In3Eu8 (P-1) / r2SCAN / elastic tensor component C11: 41.3 GPa / elastic tensor component C12: 14.3 GPa / elastic tensor component C13: 13.0 GPa / elastic tensor component C22: 41.6 GPa / elastic tensor component C23: 14.3 GPa / elastic tensor component C33: 44.9 GPa
Y2Co(SO4)2(TeO3)2 (P-1) / r2SCAN+U / elastic tensor component C44: 21.5 GPa / elastic tensor component C55: 30.7 GPa / elastic tensor component C66: 26.2 GPa / elastic tensor component C14: -5.7 GPa / elastic tensor component C15: 1.7 GPa / elastic tensor component C16: -13.3 GPa
YCl3 (C2/m) / r2SCAN+rVV10 / elastic tensor component C11: 29.3 GPa / elastic tensor component C12: 16.6 GPa / elastic tensor component C13: 4.2 GPa / elastic tensor component C22: 30.4 GPa / elastic tensor component C23: 3.9 GPa / elastic tensor component C33: 16.9 GPa
La2AuSn2 (C2/m) / r2SCAN / elastic tensor component C11: 116 GPa / elastic tensor component C12: 49.9 GPa / elastic tensor component C13: 33.3 GPa / elastic tensor component C22: 114 GPa / elastic tensor component C23: 52.4 GPa / elastic tensor component C33: 120 GPa